Computed values

When CuCO2F in I-42m, #121 is calculated with r2SCAN+D4, the formation enthalpy is -1.18 eV/atom.